silicon, V_{Si}-H_{i}, charge-state-specific ground-state geometry / HSE06 (remark: the spin is unsure) / minimum principal component of the elastic dipole tensor, charge state -1, Fermi level at the valence band maximum (positive for expansion) -7.4 eV / intermediate principal value of the force dipole tensor (elastic dipole, positive for dilation of the crystal) in the -1 charge state, E_F at the valence band top -7.4 eV / most positive principal value of the elastic dipole tensor for charge state -1, Fermi level pinned at the VBM (positive for an expansive defect) 0.7 eV
gaseous AlCl2(SMe), name: dichloro(methanethiolato)aluminium / ωB97X-D3(BJ) / centre-to-ligand Al–Cl distance 2.075 Å / aluminum–sulfur distance 2.141 Å / θ_Cl-Al-Cl 120 degrees / angle between the Al–Cl and Al–S bonds 120 degrees
amorphous InGaZnO4, O atom (neighbours Zn at 1.88 Å (which has 4 O), Zn at 1.88 Å (3 O), In at 2.05 Å (5 O); 2.49 Å from the defect) at an O vacancy holding one H (charge +1; as H on metal; the missing O was bonded to 1 In, 1 Ga and 1 Zn; nearest metals Ga at 1.7 Å, Zn at 2.1 Å, In at 2.3 Å, Zn at 2.8 Å and Zn at 3.0 Å) / HSE06 on r2SCAN geometries (remark: such values missed their lab check; a learned potential made the glass) / NQCC C_Q for ¹⁷O 4.04 MHz / asymmetry parameter η of the electric field gradient tensor 0.40
the second intermediate in the aqueous cleavage of the Si-N bond of Si(NH2)2F-NHSiH3 (a cluster model of silicon nitride) by water (helped by acetic acid), 3 further explicit waters, etchant at 1 mol/L, associative path; at this point: adduct / ωB97M-V/SMD//B3LYP-D4 / Wiberg bond index of the Si–N bond to the leaving group 0.76 / IAO partial charge of the central Si 1.81 e / net atomic charge of the leaving N from IAO population analysis -1.19 e / new-bond Si–O Wiberg index 0.67
P–Tl pair (neutral atoms, isolated), state: lowest found, energy reference: free atoms / scalar-relativistic CCSD(T) (remark: not checked against measurements; lacks spin-orbit coupling, which matters here) / interatomic potential energy U(r) at r = 1.6 Å 9.754 eV / interatomic potential energy U(r) at r = 1.8 Å 3.174 eV / interatomic potential energy U(r) at r = 2 Å 0.498 eV / interatomic potential energy U(r) at r = 2.2 Å -0.778 eV / interatomic potential energy U(r) at r = 2.4 Å -1.260 eV
4-layer stack of H-MoTe2 in AbA CaC AbA BcB stacking, stacking notation starts at the bottom, capitals mark anions / optB86b-vdW (remark: not checked against measurements) / interlayer spacing between layers 1 and 2 from the bottom (nearest atomic planes) 3.450 Å / interlayer spacing between layers 2 and 3 from the bottom (nearest atomic planes) 3.451 Å / interlayer spacing between layers 3 and 4 from the bottom (nearest atomic planes) 3.447 Å
dissociation of [WO2(C2H3O2)(OH)2(H2O)]⁻ into [WO2(C2H3O2)(OH)3]²⁻ and H⁺ in water, ligand, in any protonation state: acetate / ωB97M-V/SMD//B3LYP-D4 with no outer waters and a literature proton hydration energy (remark: this method missed its lab check; the method's mean absolute error on like measurements is 4.1 log units) / acid dissociation exponent at 25 °C 10.2 / standard reaction Gibbs energy at 25 °C 58.1 kJ/mol
hydrogenated a-SiC containing 42 atom % H (Si40C44H60 supercell), one HCl molecule, bottleneck of the migration path in one cell (ring of 9 Si, 9 C), centred 1.59 Å from the nearest unperturbed host atom, with a shortest contact of 1.17 Å between H and H / rev-vdW-DF2 on r2SCAN+rVV10 geometries (remark: not checked against measurements; the glass is a bond-switching model; for the intact gas, which may also react with the glass; a lower path may be missing) / gas permeation barrier, taken as the maximum insertion energy along the easiest path through the glass with respect to the free gas 2.67 eV / diffusion energy barrier ΔE_diff (top of the easiest pathway through the glass, with the lowest-energy site as zero) 2.85 eV
bare Ru(0001) slab, reaction Ru(EtCp)2 → C14H17Ru* + H* (by C-H scission; Ru(EtCp)2 = bis(ethylcyclopentadienyl)ruthenium) at a full inhibitor layer of butanal (bound by butanal → C4H7O* + ½ H2; 3.8 per nm²), less one molecule per cell,, at a gas pressure of 10 Pa, in a 1.57 nm² simulation cell / transition-state theory on r2SCAN+rVV10 (remark: not checked against measurements; assumes that the H is carried off; the inhibitors move aside, over an unknown barrier; with estimated vibrations) / log10(net TOF / s⁻¹) at 150 °C, without competing reactions 4.2 / log10(net TOF / s⁻¹) at 250 °C, without competing reactions 4.1 / log10(net TOF / s⁻¹) at 350 °C, without competing reactions 4.1
water attack on the SiN_x model cluster Si(NHSiH3)2(NH2)-NHSiH3 in the aqueous phase with rupture of the Si–N bond, associative route in pure H₂O, 3 explicit waters in addition to the reactants / r2SCAN-D4/SMD//B3LYP-D4 (remark: this method missed its lab check; the change with temperature is unreliable; ωB97M-V's Si-N barriers are far below those from measured etch rates) / log10 of the pseudo-first-order Eyring rate constant per bond in s⁻¹ at 80 °C in pure water 0.4 / log10 of the pseudo-first-order Eyring rate constant per bond in s⁻¹ at 160 °C in pure water 1.0
C40 molybdenum disilicide, Ge_{Si} center, chemical potentials referenced to the elemental phases / HSE06 (remark: an unsure finite-size correction; not checked against measurements) / energy of defect formation with the Fermi level at the gap centre 0.70 eV / preferred defect charge q with the electron chemical potential at mid-gap 0.00 e / formation energy in the 0 charge state with the Fermi level at the valence band maximum 0.70 eV
carbon-doped oxide (SiCOH) with one CH3 per Si (amorphous Si22C22O33H66 model), reaction Si-CH3 + HCl → Si-Cl + CH4 of one molecule with one Si-CH3 bond, for one 1.85 Å Si–C bond selected for low product energy, attacked Si coordinated by 2 O and 2 C, leaving C by 3 H and 1 Si, at 110°, 111° and 112° to the breaking bond / r2SCAN on r2SCAN+rVV10 geometries (remark: barely checked against measurements; the glass is a bond-switching model; probably about 0.2 eV too low, to judge by coupled cluster on molecules) / TS energy (relative to the isolated molecule and bare glass) 1.65 eV / barrier height from the molecule's lowest-energy configuration adjacent to the bond 1.38 eV
amorphous In-Ga oxide (In:Ga = 3:1), O atom (neighbours Ga at 1.86 Å (which has 4 O), In at 2.20 Å (5 O), In at 2.20 Å (6 O), In at 2.25 Å (5 O)), defect-free, quenched sample 4, 1 eV broadening, energy scale calibrated to ZnO's measured peak / r2SCAN with a full core hole (remark: not checked against measurements; a learned potential made the glass) / O K-edge σ_abs at peak 1 of 2 1.14 Mb / O K-edge XAS peak cross-section (peak 2 of 2) 0.98 Mb
methylated amorphous SiO2 with 2.8 Si-CH3/nm² and 1.4 OH/nm² (model of SiOCH), reaction O-H* + TaCl5 → O-TaCl4* + HCl, 1.45 nm² surface unit cell / optB88-vdW//r2SCAN+rVV10 (remark: not checked against measurements; one patch of a glass that a learned potential made; the slab may have a lower form) / energy of the adsorbed products relative to the separated reactants -0.71 eV / reaction energy between isolated reactants and isolated products -0.47 eV / energy required to desorb the gaseous product 0.23 eV
gaseous AlMe2(nPr), name: dimethyl(propyl)aluminium / PBE0-D3(BJ)//ωB97X-D3(BJ) / ionization energy without geometry relaxation 8.91 eV / adiabatic ionisation energy 8.07 eV
atomic H adsorbed on 4H-SiC(0001), with one H on each top Si atom, coverage 1.02 per nm², reacted: H2 (with H from the surface, unbound) / RPBE-D3//r2SCAN+rVV10 (remark: not checked against measurements; other products may be lower) / reactive adsorption energy relative to the gas-phase molecule (negative = exothermic) -0.76 eV